formula & space group & lab value & functional & remark & result \\
\hline
tetragonal ordered Sn$_{0.5}$Ge$_{0.5}$S & P4/mmm & - & DFT (PBEsol) & doubtful & shear modulus (Hill average) 37.21 GPa; Young's modulus (Hill average) 93.75 GPa; elastic constant C11 110.0 GPa; elastic constant C12 69.69 GPa; elastic constant C13 13.71 GPa; elastic constant C33 171.4 GPa \\
tetragonal SnSi$_5$ & I-4m2 & - & GFN1-xTB (tight binding) & - & shear modulus (Hill average) 36.69 GPa; Young's modulus (Hill average) 95.64 GPa; elastic constant C11 138.2 GPa; elastic constant C12 40.50 GPa; elastic constant C13 63.04 GPa; elastic constant C33 120.0 GPa \\
orthorhombic SnO & Pmn2$_1$ & - & optB88-vdW & - & shear modulus (Hill average) 9.24 GPa; Young's modulus (Hill average) 23.39 GPa; energy relative to the P4/nmm structure 64.64 meV/atom \\
trigonal ordered In$_{0.5}$Ga$_{0.5}$P & P3m1 & - & GFN1-xTB (tight binding) & - & shear modulus (Hill average) 32.76 GPa; Young's modulus (Hill average) 85.18 GPa; elastic constant C11 115.4 GPa; elastic constant C12 49.44 GPa; elastic constant C13 40.97 GPa; elastic constant C33 147.9 GPa \\
trigonal Al$_2$Ga$_4$N$_3$P$_3$ & P3m1 & - & SevenNet-l3i5 (machine-learned potential) & - & shear modulus (Hill average) 40.38 GPa; Young's modulus (Hill average) 106.2 GPa; elastic constant C11 132.5 GPa; elastic constant C12 68.43 GPa; elastic constant C13 69.68 GPa; elastic constant C33 195.7 GPa \\
Cr3TaCN3 & P3m1 & - & PET-OMat-S (machine-learned potential) & - & shear modulus (Hill average) 182.9 GPa; Young's modulus (Hill average) 449.7 GPa; elastic constant C11 450.9 GPa; elastic constant C12 99.96 GPa; elastic constant C13 198.1 GPa; elastic constant C33 703.1 GPa \\
tetragonal AlCuLa$_2$ & P4/mmm & - & PET-OMAD-S (machine-learned potential) & doubtful: it relaxed to a cell whose proportions differ from the given one's by over 8% & shear modulus (Hill average) 15.75 GPa; Young's modulus (Hill average) 43.25 GPa; elastic constant C11 59.96 GPa; elastic constant C12 50.74 GPa; elastic constant C13 55.64 GPa; elastic constant C33 81.63 GPa \\
La2VAlO6 & P4/mmm & - & PET-OMat-S (machine-learned potential) & - & shear modulus (Hill average) 88.99 GPa; Young's modulus (Hill average) 228.0 GPa; elastic constant C11 305.8 GPa; elastic constant C12 115.8 GPa; elastic constant C13 111.2 GPa; elastic constant C33 276.3 GPa \\
diamond cubic Si & Fd-3m & shear modulus 66.7 GPa (298 K, Voigt-Reuss-Hill average), Young's modulus 160 GPa (300 K, nominal value), C11 166 GPa (cubic, single crystal, 298 K), C12 65.23 GPa (diamond cubic, single crystal), C44 79.6 GPa (cubic, single crystal, 298 K) & DFT (r2SCAN) & - & shear modulus (Hill average) 68.69 GPa; Young's modulus (Hill average) 166.8 GPa; elastic constant C11 167.8 GPa; elastic constant C12 61.84 GPa; elastic constant C44 81.72 GPa \\
hexagonal AlGaInSb$_3$ & P6$_3$mc & - & DFT (r2SCAN) & - & shear modulus (Hill average) 27.98 GPa; Young's modulus (Hill average) 70.76 GPa; elastic constant C11 91.46 GPa; elastic constant C12 33.22 GPa; elastic constant C13 22.83 GPa \\
rhombohedral SnMg$_2$GeO$_6$ & R3 & - & MACE-MPA-0 (machine-learned potential) & - & shear modulus (Hill average) 96.74 GPa; Young's modulus (Hill average) 244.8 GPa; elastic constant C11 313.7 GPa; elastic constant C12 116.5 GPa; elastic constant C13 104.9 GPa; elastic constant C33 286.5 GPa \\
cubic perovskite HfPbO$_3$ & - & - & DFT-LDA & - & shear modulus (Hill average) 94.67 GPa; Young's modulus (Hill average) 243.5 GPa; elastic constant C11 376.3 GPa; elastic constant C12 96.09 GPa; elastic constant C44 72.47 GPa \\